First-principles data

crystal; symmetry; theory; remark; result; lab value
C3Nb3Y; No. 221; r²SCAN; the magnetic order is undecided; "largest site-resolved magnetic moment 0.16 μB; μ0M 0.12 T; Fermi-level spin polarization magnitude 5 %; min(E_non-FM) − EFM 4 meV per magnetic atom"; -
NbSe4V; No. 187; r²SCAN+rVV10; -; "largest site-resolved magnetic moment 1.11 μB; μ0M 0.17 T; Fermi-level spin polarization magnitude 28 %; min(E_non-FM) − EFM 20 meV per magnetic atom"; -
Mo3Te16Ti7; No. 8; r²SCAN; -; "largest site-resolved magnetic moment 0.90 μB; Fermi-level spin polarization magnitude 0.00 %"; -
AlBCo; No. 47; r²SCAN; the magnetic order is undecided; "largest site-resolved magnetic moment 0.80 μB; μ0M 0.00 T; Fermi-level spin polarization magnitude 0.00 %; min(E_non-FM) − EFM -2 meV per magnetic atom"; -
Ge5Mn3Ni24; No. 166; r²SCAN; the magnetic order is undecided; "largest site-resolved magnetic moment 3.56 μB; μ0M 0.63 T; Fermi-level spin polarization magnitude 35 %; min(E_non-FM) − EFM 1 meV per magnetic atom"; -
GeTc2O6; C2/m; HSE; -; "largest site-resolved magnetic moment 1.38 μB; μ0M 0.00 T; min(E_non-FM) − EFM -306 meV per magnetic atom"; -
FeO3V; No. 161; r²SCAN+U; -; "largest site-resolved magnetic moment 3.86 μB; μ0M 0.00 T; min(E_non-FM) − EFM -165 meV per magnetic atom"; FeO3V (phase not stated): saturation moment per atom 0.03 μB (4.2 K, at 11 kG, weak net moment, vibrating coil magnetometer)
Al2O4V; No. 57; r²SCAN+U; -; "largest site-resolved magnetic moment 2.10 μB; μ0M 0.00 T; min(E_non-FM) − EFM -256.1 meV per magnetic atom"; -
BaCoN; No. 63; GGA-PBEsol; -; "largest site-resolved magnetic moment 0.99 μB; μ0M 0.00 T; Fermi-level spin polarization magnitude 0.00 %; min(E_non-FM) − EFM -20 meV per magnetic atom"; -
AgCF2O2; No. 14; r²SCAN; -; "largest site-resolved magnetic moment 0.47 μB; μ0M 0.00 T; min(E_non-FM) − EFM -79 meV per magnetic atom"; -
CoGa2Se3; No. 12; r²SCAN+rVV10; -; "largest site-resolved magnetic moment 1.39 μB; μ0M 0.00 T; Fermi-level spin polarization magnitude 0.00 %; min(E_non-FM) − EFM -101 meV per magnetic atom"; -
Co6O7; No. 12; r²SCAN+U+rVV10; -; "largest site-resolved magnetic moment 2.65 μB; μ0M 0.00 T; min(E_non-FM) − EFM -132 meV per magnetic atom"; -
NiW; No. 141; r²SCAN; -; "largest site-resolved magnetic moment 0.53 μB; μ0M 0.41 T; Fermi-level spin polarization magnitude 56 %; min(E_non-FM) − EFM 21.5 meV per magnetic atom"; -
manganese gallium nitride (Mn3GaN); No. 221; r²SCAN; -; "largest site-resolved magnetic moment 3.14 μB; μ0M 0.64 T; Fermi-level spin polarization magnitude 14 %; min(E_non-FM) − EFM -108 meV per magnetic atom"; ordered moment 2.34 μB (cubic, for Mn, 4.2 K)
AlFeGa2O6; No. 187; r²SCAN+U; -; "largest site-resolved magnetic moment 3.65 μB; μ0M 0.00 T; min(E_non-FM) − EFM -335 meV per magnetic atom"; -
LaCr4N4; I4/m; r²SCAN; -; "largest site-resolved magnetic moment 2.08 μB; μ0M 0.00 T; Fermi-level spin polarization magnitude 0.00 %; min(E_non-FM) − EFM -232.3 meV per magnetic atom"; -
BeMn2; No. 140; r²SCAN; the magnetic order is undecided; "largest site-resolved magnetic moment 3.24 μB; μ0M 0.00 T; Fermi-level spin polarization magnitude 0.00 %; min(E_non-FM) − EFM -201 meV per magnetic atom"; -
Hf2O5Ti; No. 14; r²SCAN+U; -; "largest site-resolved magnetic moment 0.93 μB; μ0M 0.00 T; min(E_non-FM) − EFM -238 meV per magnetic atom"; -
O4TcTi; No. 113; r²SCAN+U; -; "largest site-resolved magnetic moment 1.61 μB; μ0M 0.00 T; min(E_non-FM) − EFM -166 meV per magnetic atom"; -
CrF6Mg; No. 148; r²SCAN+U; -; "largest site-resolved magnetic moment 1.64 μB; μ0M 0.24 T; min(E_non-FM) − EFM 1 meV per magnetic atom"; -
MoN4W; No. 4; r²SCAN; -; "largest site-resolved magnetic moment 0.40 μB; μ0M 0.00 T; Fermi-level spin polarization magnitude 0.00 %; min(E_non-FM) − EFM -11 meV per magnetic atom"; -
Al4Fe3V; No. 139; r²SCAN; -; "largest site-resolved magnetic moment 2.62 μB; μ0M 0.00 T; Fermi-level spin polarization magnitude 0.00 %"; -
Mg9Nb7O24; No. 146; r²SCAN; -; "largest site-resolved magnetic moment 0.53 μB; μ0M 0.13 T; Fermi-level spin polarization magnitude 100 %; min(E_non-FM) − EFM 18 meV per magnetic atom"; -
Fe4Ru2Sb3Sc2Zr; No. 139; GGA-PBEsol; -; "largest site-resolved magnetic moment 0.58 μB; μ0M 0.00 T; Fermi-level spin polarization magnitude 0.00 %; min(E_non-FM) − EFM -10 meV per magnetic atom"; -
BiCo2GaO5; No. 63; r²SCAN+U+rVV10; -; "largest site-resolved magnetic moment 2.57 μB; μ0M 0.00 T; min(E_non-FM) − EFM -14 meV per magnetic atom"; -
C3Cr5Mg2; No. 166; r²SCAN; the magnetic order is undecided; "largest site-resolved magnetic moment 2.02 μB; μ0M 0.18 T; Fermi-level spin polarization magnitude 4 %; min(E_non-FM) − EFM -61 meV per magnetic atom"; -
CaCr6Sn; P21/m; r²SCAN; -; "largest site-resolved magnetic moment 3.07 μB; μ0M 0.00 T; Fermi-level spin polarization magnitude 0.00 %"; -
Cu2O4Ta; No. 91; r²SCAN; -; "largest site-resolved magnetic moment 0.48 μB; μ0M 0.15 T; Fermi-level spin polarization magnitude 100 %; min(E_non-FM) − EFM 6 meV per magnetic atom"; -
Cu5O4Ru; No. 2; r²SCAN; the magnetic order is undecided; "largest site-resolved magnetic moment 1.04 μB; μ0M 0.00 T; Fermi-level spin polarization magnitude 0.00 %; min(E_non-FM) − EFM -49 meV per magnetic atom"; -
CdRu3W3; No. 187; r²SCAN; the magnetic order is undecided; "largest site-resolved magnetic moment 0.21 μB; μ0M 0.05 T; Fermi-level spin polarization magnitude 13 %; min(E_non-FM) − EFM 1 meV per magnetic atom"; -
Cr2H5Mn3; No. 12; r²SCAN; -; "largest site-resolved magnetic moment 2.25 μB; μ0M 0.00 T; Fermi-level spin polarization magnitude 0.00 %"; -
Mg5Ni2O8; No. 71; r²SCAN+U; -; "largest site-resolved magnetic moment 1.70 μB; μ0M 0.00 T; min(E_non-FM) − EFM -4 meV per magnetic atom"; -